Calculated properties

According to r2SCAN+U, V2O3F3 (P1) (remark: the magnetic order is undecided) has a largest atomic moment of 0.72 μB, a magnetisation of 0.09 T and a lead of parallel spins over the best other order of 1 meV per magnetic atom. At the r2SCAN+rVV10 level, RbCrI3 (Pnma) (remark: the magnetic order is undecided) shows a largest atomic moment of 3.73 μB, a magnetisation of 0.26 T and a lead of parallel spins over the best other order of 1 meV per magnetic atom. According to HSE, Ag₂LiF₄ (I-4) has a largest atomic moment of 0.57 μB and a magnetisation of 0.00 T. At the r²SCAN level, Eu₂Li₂H₅F (P4/mmm) shows a largest atomic moment of 6.81 μB, a magnetisation of 1.55 T, a size of the spin polarisation at Fermi level of 100 % and a lead of parallel spins over the best other order of 12 meV per magnetic atom. According to r²SCAN, ReTl₂F₆ (P-3m1) has a largest atomic moment of 1.48 μB, a magnetisation of 0.00 T and a lead of parallel spins over the best other order of -1 meV per magnetic atom. According to r2SCAN+rVV10, 2H-niobium disulfide has a largest atomic moment of 0.42 μB, a magnetisation of 0.00 T and a lead of parallel spins over the best other order of -6 meV per magnetic atom. At the r2SCAN+U level, NiIrF7 (Imma) shows a largest atomic moment of 1.71 μB, a magnetisation of 0.00 T and a lead of parallel spins over the best other order of -12 meV per magnetic atom. According to r2SCAN+U, AcTiO3 (R-3m) has a largest atomic moment of 0.62 μB, a magnetisation of 0.00 T and a lead of parallel spins over the best other order of -51 meV per magnetic atom. At the r2SCAN+U level, CrMnF₆ (P2₁/c) (remark: the magnetic order is undecided) shows a largest atomic moment of 3.30 μB, a magnetisation of 0.48 T and a lead of parallel spins over the best other order of -4 meV per magnetic atom. According to r2SCAN+U, VSiF₆ (R-3) (remark: the magnetic order is undecided) has a largest atomic moment of 2.31 μB, a magnetisation of 0.38 T and a lead of parallel spins over the best other order of 0.0 meV per magnetic atom. At the r2SCAN+U level, Cu3CoO6 (R-3) shows a largest atomic moment of 0.94 μB, a magnetisation of 0.24 T and a lead of parallel spins over the best other order of -25 meV per magnetic atom. According to r2SCAN+rVV10, Nb3Se2I4 (Cc) has a largest atomic moment of 0.48 μB, a magnetisation of 0.00 T and a lead of parallel spins over the best other order of -7.3 meV per magnetic atom. According to GGA-PBEsol, LiAgMn2O5 (C2/m) has a largest atomic moment of 2.32 μB, a magnetisation of 0.00 T and a lead of parallel spins over the best other order of -19 meV per magnetic atom. At the r2SCAN+U level, Fe2O3(OH) (C2/m) shows a largest atomic moment of 3.91 μB, a magnetisation of 0.00 T, a size of the spin polarisation at Fermi level of 100 % and a lead of parallel spins over the best other order of -71 meV per magnetic atom. At the r2SCAN+U level, Cs3Co2O5 (P1) shows a largest atomic moment of 2.89 μB, a magnetisation of 0.06 T and a lead of parallel spins over the best other order of -249 meV per magnetic atom. According to PBE+U, manganese oxyhydroxide (MnO(OH)) (P1) (remark: the magnetic order is undecided) has a largest atomic moment of 3.52 μB, a magnetisation of 1.19 T and a lead of parallel spins over the best other order of 1 meV per magnetic atom. According to r²SCAN, PdMnGe (P-62m) has a largest atomic moment of 3.90 μB and a size of the spin polarisation at Fermi level of 2 %. At the GGA-PBE level, AlVB₂O₆ (R-3) shows a largest atomic moment of 1.57 μB, a magnetisation of 0.27 T and a lead of parallel spins over the best other order of 1 meV per magnetic atom. At the r2SCAN+rVV10 level, CsCuCl3 (P212121) (remark: the magnetic order is undecided) shows a largest atomic moment of 0.57 μB, a magnetisation of 0.00 T and a lead of parallel spins over the best other order of 0.0 meV per magnetic atom. When CsCuCl3 (phase not stated) is measured, the ordered moment is 0.58 μB (for Cu, 4.2 K, neutron diffraction). According to GGA-PBE, PbCuF6 (P-1) has a largest atomic moment of 0.75 μB, a magnetisation of 0.09 T, a size of the spin polarisation at Fermi level of 100 % and a lead of parallel spins over the best other order of 8 meV per magnetic atom. According to GGA-PBE, CrFeCsO₄ (P31c) has a largest atomic moment of 3.17 μB, a magnetisation of 0.27 T, a size of the spin polarisation at Fermi level of 100 % and a lead of parallel spins over the best other order of 48 meV per magnetic atom. At the HSE level, GdLiO₂ (P2₁/c) shows a largest atomic moment of 6.87 μB, a magnetisation of 0.00 T and a lead of parallel spins over the best other order of -2 meV per magnetic atom. At the r²SCAN level, SnAgF₈ (C2/c) shows a largest atomic moment of 0.39 μB, a magnetisation of 0.00 T and a lead of parallel spins over the best other order of -2 meV per magnetic atom. At the r²SCAN level, Fe₁₀Mn₃Sc₃As₈ (P4mm) shows a largest atomic moment of 3.92 μB, a magnetisation of 0.00 T, a size of the spin polarisation at Fermi level of 0.0 % and a lead of parallel spins over the best other order of -28 meV per magnetic atom.